First-principles data

crystal	functional	remark	result
glassy Si₂₄Al₁₃.₄Ca₂O₄₁.₈N₁₈.₈	r2SCAN with HSE06's shift	a learned potential made the glass	calculated Tauc bandgap Eg 5.42 eV; real part of the refractive index at 633 nm 1.725
melt-quenched amorphous Ni-Y-W (23 at.% Y and 10 at.% W, balance Ni)	r2SCAN meta-GGA	a learned potential made the glass	volumetric mass density 8.573 g cm⁻³; mean coordination number (MCN) 11.6; average bond length 2.737 Å; E_form -0.129 eV atom⁻¹
glassy HZO (Zr:Hf = 95:5)	r2SCAN meta-GGA	a learned potential made the glass	DC dielectric constant 23.5
glassy Al-Zr-O (cation ratio Al:Zr = 77:23)	r2SCAN+rVV10	a learned potential made the glass	volumetric mass density 3.865 g cm⁻³; E 151 GPa; average cation coordination number 5.07; average bond length 1.904 Å; E_form -3.33 eV atom⁻¹
glassy Te-Ge-Sb (32 at.% Ge and 10 at.% Sb, balance Te)	r2SCAN with HSE06's shift	a learned potential made the glass; this method failed a lab check: Tauc gap, between like materials	calculated Tauc bandgap Eg 0.488 eV
amorphous Sb43Se57	r2SCAN with HSE06's shift	a learned potential made the glass	real part of the refractive index at 1550 nm 3.543
glassy Te-Se-Ge-S (20 at.% Se, 17 at.% Ge and 9 at.% S, balance Te)	r2SCAN with HSE06's shift	a learned potential made the glass; this method failed a lab check: Tauc gap, between like materials	calculated Tauc bandgap Eg 0.804 eV
amorphous As25Ge11Ga5Te59	r2SCAN+rVV10	a learned potential made the glass	volumetric mass density 5.331 g cm⁻³; E 21.4 GPa; mean coordination number (MCN) 2.68; average bond length 2.644 Å; E_form 0.0422 eV atom⁻¹
glassy ITO (In:Sn = 89:11)	r2SCAN meta-GGA	a learned potential made the glass	DC dielectric constant 15.6
glassy Al-Nb-O (cation ratio Al:Nb = 61:39)	r2SCAN meta-GGA	a learned potential made the glass	DC dielectric constant 13.4
glassy Hf₃₃.₇La₃.₇O₄₁.₉N₂₀.₇	r2SCAN+rVV10	a learned potential made the glass	volumetric mass density 9.591 g cm⁻³; E 146 GPa; average cation coordination number 6.10; average bond length 2.176 Å; E_form -3.03 eV atom⁻¹
glassy Si₂₆.₃Ca₈.₄Y₅.₂O₄₂.₇N₁₇.₄	r2SCAN with HSE06's shift	a learned potential made the glass	calculated Tauc bandgap Eg 4.92 eV; real part of the refractive index at 633 nm 1.774
glassy As-S-Se-Sb (26 at.% S, 24 at.% Se and 20 at.% Sb, balance As)	r2SCAN meta-GGA	a learned potential made the glass	DC dielectric constant 16.6
glassy Se-Ge-Sb (11 at.% Ge and 8 at.% Sb, balance Se)	r2SCAN+rVV10	a learned potential made the glass	volumetric mass density 4.436 g cm⁻³; E 14.1 GPa; mean coordination number (MCN) 2.31; average bond length 2.426 Å; E_form -0.0665 eV atom⁻¹
glassy Si-Na-O (cation ratio Si:Na = 66:34)	r2SCAN+rVV10	a learned potential made the glass	volumetric mass density 2.347 g cm⁻³; E 52.5 GPa; average cation coordination number 4.35; average bond length 1.948 Å; E_form -2.80 eV atom⁻¹
amorphous In54Ga25Al21 oxide	r2SCAN meta-GGA	a learned potential made the glass	DC dielectric constant 13.4
glassy (B₀.₆₅Al₀.₃₅)₂O₃	r2SCAN with HSE06's shift	a learned potential made the glass	calculated Tauc bandgap Eg 6.99 eV; real part of the refractive index at 633 nm 1.518
amorphous Hf65Mg27Sr8 oxynitride with 6% N	r2SCAN+rVV10	a learned potential made the glass	volumetric mass density 7.711 g cm⁻³; E 128 GPa; average cation coordination number 5.88; average bond length 2.137 Å; E_form -3.39 eV atom⁻¹
amorphous Ge18S58Se24	r2SCAN+rVV10	a learned potential made the glass	volumetric mass density 2.976 g cm⁻³; E 11.8 GPa; mean coordination number (MCN) 2.36; average bond length 2.231 Å; E_form -0.0993 eV atom⁻¹
glassy SiN₀.₆₃₉ (mass density 2.618 g cm⁻³)	r2SCAN meta-GGA	a learned potential made the glass	DC dielectric constant 12.9
glassy Sn-Zr-In-Zn-O (cation ratio Sn:Zr:In:Zn = 75:11:9:5)	r2SCAN+rVV10	a learned potential made the glass	volumetric mass density 6.393 g cm⁻³; E 134 GPa; average cation coordination number 5.89; average bond length 2.081 Å; E_form -1.95 eV atom⁻¹
glassy Ta-La-O (cation ratio Ta:La = 89:11)	r2SCAN with HSE06's shift	a learned potential made the glass	calculated Tauc bandgap Eg 4.71 eV; real part of the refractive index at 633 nm 2.066
glassy Te-Ge (39 at.% Ge, balance Te)	r2SCAN with HSE06's shift	a learned potential made the glass; this method failed a lab check: Tauc gap, between like materials	calculated Tauc bandgap Eg 0.399 eV
glassy (Hf₀.₆Ti₀.₄)O₂	r2SCAN+rVV10	a learned potential made the glass	volumetric mass density 7.339 g cm⁻³; E 138 GPa; average cation coordination number 6.11; average bond length 2.041 Å; E_form -3.56 eV atom⁻¹
glassy Te-Ge-Se-Sn (28 at.% Ge, 21 at.% Se and 6 at.% Sn, balance Te)	r2SCAN with HSE06's shift	a learned potential made the glass; this method failed a lab check: Tauc gap, between like materials	calculated Tauc bandgap Eg 0.596 eV
glassy Se-As-Ge (22 at.% As and 15 at.% Ge, balance Se)	HSE06 hybrid DFT	a learned potential made the glass	calculated bandgap energy with band tails omitted 2.37 eV
glassy Hf-Si-Ta-O (cation ratio Hf:Si:Ta = 84:11:5)	r2SCAN with HSE06's shift	a learned potential made the glass	calculated Tauc bandgap Eg 5.34 eV; real part of the refractive index at 633 nm 2.035
amorphous As19Te81	HSE06 hybrid DFT	a learned potential made the glass	calculated bandgap energy with band tails omitted 1.21 eV
glassy Ta-Al-Te-O (cation ratio Ta:Al:Te = 61:30:9)	r2SCAN+rVV10	a learned potential made the glass	volumetric mass density 6.279 g cm⁻³; E 89.9 GPa; average cation coordination number 5.13; average bond length 1.917 Å; E_form -2.90 eV atom⁻¹
amorphous Al52Zr31Si17 oxide	r2SCAN meta-GGA	a learned potential made the glass	DC dielectric constant 11.0
glassy Si-La-Ta-O (cation ratio Si:La:Ta = 43:35:22)	HSE06 hybrid DFT	a learned potential made the glass	calculated band gap (tail states included) 5.36 eV
glassy Ba-Ti-Hf-Si-O (cation ratio Ba:Ti:Hf:Si = 37:31:19:13)	r2SCAN meta-GGA	a learned potential made the glass	DC dielectric constant 13.9